GeCrTe3, Al_Cr in a sheet, dopant: Al, 25%
functional: PBE+U
electron affinity (EA): 4.39 eV

MoSi3C4(11-20) surface in P3m1, No. 156, 6.2 Å thin film
functional: PBEsol
electron affinity (EA): 4.89 eV

CuPt-ordered InAlP2(11-20) surface, 6.1 Å thin film
functional: WC
electron affinity (EA): 5.01 eV

chalcopyrite GaAlP2(110) surface, 7.7 Å thin film
functional: PBE
electron affinity (EA): 4.27 eV

InGaMgO4(11-20) surface in R3m, No. 160, 8.4 Å thin film
functional: PBE
electron affinity (EA): 4.22 eV

CuInTe2(110) surface in I-42d, No. 122, 6.5 Å thin film
functional: HSE06
electron affinity (EA): 4.45 eV

Mg3SSe2(11-20) surface in P3m1, No. 156, 4.1 Å thin film
functional: rSCAN
electron affinity (EA): 3.11 eV

CuGaSSe(010) surface in Cc, No. 9, 7.7 Å thin film
functional: PBE
electron affinity (EA): 3.91 eV